First-principles data

amorphous SiO₂ at a coverage of 4.1 OH/nm² after conversion of one O-H* site to O-Mo(NMe₂)₃* by Mo(NMe₂)₄ with release of HNMe₂, reaction Mo(NMe2)3* + H2 → MoH(NMe2)2* + HNMe2, 1.45 nm² of surface per supercell by r²SCAN+rVV10 (remark: not checked against measurements; a structure isn't fully relaxed; one patch of a glass that a learned potential made; the adsorbed molecule has a nearly broken bond; the slab has a lower form) -> ETS − EIS, with the adsorbed state as initial state (IS) 1.02 eV
wurtzite AlN with Hf on 6.25% of the cation sites and compensating vacancies on 2.08% of the cation sites, (0001) film at +2% biaxial strain, one quasi-random Al44Hf3N48 cell by r2SCAN meta-GGA (remark: the same calculation in r2SCAN+rVV10 missed its lab check) -> ion-clamped dielectric constant perpendicular to c 4.43, ε∞ (E ∥ c) 4.60
SiO₂/Si₃N₄, O atom (bonded to 2 Si at 1.67 to 1.68 Å and 1 Na at 2.56 Å; bonded to the added Na; 4.1 Å into the amorphous SiO2 from the interface) at interstitial Na (charge +1; 2.9 Å into the amorphous SiO2 from the interface) in a stack by r²SCAN ΔSCF on HSE06 geometries (remark: atoms' shifts narrowly missed their lab check; one small model of the interface) -> EB(O 1s, with defect) − EB(O 1s, same atom without defect) 1.05 eV
reaction CH₃C(CH)O* + O* → CH₃C(C)O* + OH* on the Rh(111) surface by rev-vdW-DF2 (remark: not checked against measurements) -> ΔE of reaction with adsorbates at infinite separation 0.28 eV
amorphous InGaZnO₄ generated with a cooling rate of 270 K/ps, O atom (bonded to 2 Ga and 1 Zn; 3.53 Å from the defect) at interstitial H (charge -1; as a hydroxyl; nearest metals In at 2.7 Å, In at 2.8 Å, Ga at 3.2 Å, In at 3.5 Å and Zn at 3.5 Å) by r2SCAN meta-GGA (remark: not checked against measurements; a learned potential made the glass; it may ionize in a larger cell; metals trap two of the electrons, and in HSE06 such forms are almost never as stable as charge +1; without the cell's charged background, about 0.2 eV higher per unit of positive charge; with the core hole its sign may differ) -> O 1s XPS binding energy shift (initial-state approximation) referenced to the mean of all O sites in the defect-free film -0.13 eV, initial-state oxygen 1s core-electron binding energy minus that of the same atom without the defect -0.08 eV
Al-terminated θ-CuAl2(001) under a thin melt-quenched TiN layer, layer with 44 atoms nm⁻², mean of 2 structures, cell cross-section 144 Å² by r2SCAN meta-GGA (remark: a learned potential made the layer) -> average Al-N bonding distance, added atoms to substrate atoms 1.98 Å, average Al-Ti bonding distance, added atoms to substrate atoms 2.94 Å, average Cu-Ti bonding distance, added atoms to substrate atoms 3.23 Å
Mo(C₆H₆)₂ on unpassivated TiN(100), molecularly adsorbed at 0.86 per nm² by r²SCAN+rVV10 -> slab deformation energy 0.04 eV, distortion energy of the adsorbate, E_dist,ads 0.01 eV, adsorbate-surface interaction energy relative to the deformed fragments -0.95 eV, E_ads,nl (nonlocal dispersion part of the adsorption energy) -0.60 eV
ScAl₇N₈ (scandium aluminum nitride) in Cm, interstitial Ni atom, ordered phase of the alloy by r2SCAN meta-GGA -> d_min(Ni–N), q = +3 1.89 Å, d_min(Ni–N), q = +2 1.98 Å, d_min(Ni–N), q = +1 1.86 Å, d_min(Ni–N), q = 0 1.88 Å, d_min(Ni–N), q = -1 1.94 Å, d_min(Ni–N), q = -2 2.00 Å
gas-phase reaction Mo(OEt)6 → MoH(OEt)5 + MeCHO by ωB97M-V//PBE0-D3(BJ) (remark: not checked against measurements) -> enthalpy of reaction at 298 K 142.8 kJ mol⁻¹, reaction Gibbs free energy at 298 K and 1 bar 83 kJ mol⁻¹, reaction Gibbs free energy at 500 K and 1 bar 41 kJ mol⁻¹, reaction Gibbs free energy at 700 K and 1 bar 1 kJ mol⁻¹
baddeleyite-type hafnium dioxide, Ba on the Hf site, total spin moment of 1 μB in the -1 charge state and 0 μB in the -2 charge state by DD-r²SCAN (remark: one charge is never the lowest (negative U)) -> transition level ε(−/2−) measured from the VBM 2.01 eV, transition level ε(−/2−) measured down from the CBM 4.57 eV
gas-phase reaction SBr → S + Br by a collision-limit estimate on ωB97M-V//PBE0-D3(BJ) (remark: not checked against measurements) -> log10(k∞,max/s⁻¹) at 200 °C -11.6, log10(k∞,max/s⁻¹) at 300 °C -7.0, log10(k∞,max/s⁻¹) at 400 °C -3.7
gas-phase ion-pair formation e⁻ + Ge(allyl)Me3 → Ge(allyl)Me2⁺ + CH3⁻ + e⁻ by PBE0-D3(BJ)//ωB97X-D3(BJ) (remark: not checked against measurements) -> 0 K thermochemical threshold energy 9.41 eV
a shorted capacitor of tetragonal (P4mm) PbZr0.5Ti0.5O3 (001) between SrO-ended SrMoO3(001) electrodes, 17 cation planes thick, ending in (Zr,Ti)O2, ordered alloy, cubic perovskite SrMoO3 strained to fit the film, abrupt single-domain model, planes counted from the interface that the polarization points away from by r²SCAN+rVV10 (remark: not checked against measurements) -> mean cation Bader charge q_Bader in cation plane 13 2.47 e, mean cation Bader charge q_Bader in cation plane 14 1.40 e, mean cation Bader charge q_Bader in cation plane 15 2.45 e, mean cation Bader charge q_Bader in cation plane 16 1.39 e, mean cation Bader charge q_Bader in cation plane 17 2.40 e
bare (110) face of molybdenum, reaction MoO2Cl2 → MoO2Cl2* (between the inhibitors) at a full inhibitor layer of trimethoxy(propyl)silane (bound by Si(nPr)(OMe)3 → SiC5H13O2* + CH2O* + ½ H2; 2.0 per nm²), 1.54 nm² of surface per supercell by r²SCAN+rVV10 (remark: not checked against measurements) -> reaction energy from the separated reactants to the adsorbed products -4.07 eV
the gas-phase reaction HfF4 + H2O → HfF3(OH) + HF by transition-state theory on r²SCAN-D4//PBE0-D3(BJ) (remark: not checked against measurements; the saddle lies below the separated products; the barrier from the reactants' complex may be much higher) -> base-10 logarithm of the per-molecule reaction rate in s⁻¹ at 200 °C and p(co-reactant) = 100 Pa 3.0, base-10 logarithm of the per-molecule reaction rate in s⁻¹ at 300 °C and p(co-reactant) = 100 Pa 3.6, base-10 logarithm of the per-molecule reaction rate in s⁻¹ at 400 °C and p(co-reactant) = 100 Pa 3.6
amorphous oxide with a metal composition of In:Ga:Zn = 1:3:6, O atom (bonded to 1 In, 1 Ga and 1 Zn; 3.00 Å from the defect) at interstitial H (charge -1; as a hydroxyl; nearest metals Ga at 2.4 Å, Zn at 2.6 Å, In at 2.7 Å, In at 2.7 Å and Zn at 3.0 Å) by HSE06 on r²SCAN geometries (remark: such values missed their lab check; a learned potential made the glass; metals trap two of the electrons, and in HSE06 such forms are almost never as stable as charge +1) -> C_Q(¹⁷O) 2.56 MHz
isolated neutral N–Ca diatomic system, lowest electronic state found, classical scattering, repulsive part of the potential, vs. center-of-mass energy by scalar-relativistic MP2 (remark: not checked against measurements; less sure, as one determinant describes the pair poorly) -> momentum-transfer cross section at 100 eV 2.02 Å²
clean InN(112̄0) surface, reaction Be (adatom) + In (top layer) → Be (top layer) + In (adatom) (an adatom's exchange into the top layer), slab model with a 1.40 nm² lateral cell by r²SCAN+rVV10 (remark: not checked against measurements) -> ΔE_rxn -1.75 eV, reaction energy for forming the product at the most favorable site found -2.13 eV
Ru on Ta's site in amorphous Ta50Si20N30, mean over sites by RPBE on r²SCAN geometries (remark: not checked against measurements; a learned potential made the glass; sites were chosen for an easy hop of the host's atom) -> binding energy to a neighboring Ta vacancy (positive = attractive) -0.08 eV, vacancy exchange barrier with a neighboring Ta vacancy 1.25 eV, activation energy of the vacancy hop relative to that of Ta itself (difference in barriers minus vacancy binding) -0.28 eV
gaseous GeCl3(O2CH)⁻, doublet, anion of: trichloro(formato)germane by ωB97X-D3(BJ) -> θ_min(Cl–Ge–O) 85 degrees, ∠(Cl–Ge–O)_max 146 degrees, O-Ge-O bond angle 50 degrees
the gas-phase ion-pair formation e⁻ + WClBr2 → WClBr⁺ + Br⁻ + e⁻ by PBE0-D3(BJ)//ωB97X-D3(BJ) (remark: not checked against measurements) -> 0 K thermochemical threshold energy 8.49 eV
the (11-23)[1-100] symmetric tilt grain boundary in hcp Ru by r²SCAN + Landauer transport (remark: this method missed its lab check; may not be converged) -> resistance-area product 0.649 fΩ m², mean electron reflectivity 53.0 %, area-normalised Landauer conductance, G/A 0.8171 ×10¹⁵ S/m²
surface decomposition of CH₃O* to CH₃* + O* on the Si termination of NbSi₂(101̄2) by harmonic transition-state theory on RPBE//rev-vdW-DF2 (remark: a structure isn't fully relaxed; the surface itself rearranges) -> 200 °C forward rate constant, log10(k/s⁻¹) -1.1, 300 °C forward rate constant, log10(k/s⁻¹) 1.5, 400 °C forward rate constant, log10(k/s⁻¹) 3.3
the aqueous conversion of [Zn(C6H5O7)(H2O)3]⁻ (octahedral, singlet, ligand bound by 1 alcohol OH and 2 carboxyl O, protonated at coordinated alcohol O) to [Zn(C6H5O7)(H2O)2]⁻ (trigonal bipyramidal, singlet, ligand bound by 1 alcohol OH and 2 carboxyl O, protonated at coordinated alcohol O), balanced by liquid water; ligand, in any protonation state: citrate by LC-ωPBE-D3(BJ)/SMD//B3LYP-D4 with no outer waters (remark: not checked against measurements) -> standard ΔG at 25 °C 0.6 kJ mol⁻¹
dinickel silicide in Pnma, F bound to the Ni vacancy, energetically most favorable Ni site, F adjacent to 1 Si by r2SCAN meta-GGA -> QTAIM atomic charge q(F) -0.92 e, V_Bader(F) 9.1 Å³
the reaction Hacac* → acac* + H* on Ni/Si-terminated NiSi(111), Hacac: acetylacetone (enol), acac: acetylacetonate by r²SCAN+rVV10//rev-vdW-DF2 (remark: the same calculation in rev-vdW-DF2 missed its lab check) -> intrinsic activation energy of the surface step, from the adsorbed reactant 0.44 eV, transition-state energy referenced to the vapor-phase reactant -1.71 eV
bare Ge(100), with buckled dimers (p(2×2)), Xe atom (no bond to the surface) of reacted XeF2 (split into Xe (with no bond to the surface) and 2 × F (on Ge)), coverage 0.78 per nm² by r²SCAN+rVV10 (remark: other products may be lower) -> height along the surface normal, measured from the adsorbate-free slab's topmost heavy atom 2.3 Å
L21 YPd₂In, cell and coordinates from the r²SCAN meta-GGA by r²SCAN with spin–orbit coupling + Boltzmann transport with a constant mean free path (remark: not checked against measurements; the lattice has imaginary phonons at 295 K in one or more functionals) -> transverse ordinary magnetoresistance Δρ/ρ0 (three-axis mean, B × mean free path = 100 T·nm) 1.2 %, transverse ordinary magnetoresistance Δρ/ρ0 (three-axis mean, B × mean free path = 1000 T·nm) 34 %, orbital LMR at B × MFP = 100 T nm (mean of three axes) 0.50 %, orbital LMR at B × MFP = 1000 T nm (mean of three axes) 12 %
tantalum trialuminide in I4/mmm, native Ta interstitial, Strukturbericht D0_22 by PBEsol + defect scattering theory (remark: not checked against measurements; only the initial slope, as a whole at.% may add far less; may not be converged with the cell's size; a host atom left its site as it relaxed; spin-orbit coupling would change it) -> Tr(Δρ0)/(3c) (c → 0) 171 μΩ cm per at.%
interstitial C at the Σ3 (111)[1-10] symmetric tilt grain boundary in CsCl-type NiAl, 1.76 solute atoms per nm² by RPBE (remark: not checked against measurements) -> segregation energy from the same sort of site in bulk NiAl (negative if bound) at the most stable site -1.14 eV
gas-phase ligand-exchange reaction In(CH₃)₃ + SiCl₄ → In(CH₃)₂Cl + SiCl₃CH₃ by transition-state theory with Eckart tunneling on ωB97M-V//ωB97X-D3(BJ) (remark: not checked against measurements) -> log₁₀ of the second-order rate constant (cm³ molecule⁻¹ s⁻¹) in the infinite-pressure limit at 100 °C -29.2, log₁₀ of the second-order rate constant (cm³ molecule⁻¹ s⁻¹) in the infinite-pressure limit at 200 °C -26.3, log₁₀ of the second-order rate constant (cm³ molecule⁻¹ s⁻¹) in the infinite-pressure limit at 300 °C -24.4, log₁₀ of the second-order rate constant (cm³ molecule⁻¹ s⁻¹) in the infinite-pressure limit at 400 °C -23.0
gas-phase dissociation ZnH(SiMe3) → Zn(SiMe3) + H by ωB97M-V//ωB97X-D3(BJ) (remark: not checked against measurements) -> dissociation energy at 0 K 3.23 eV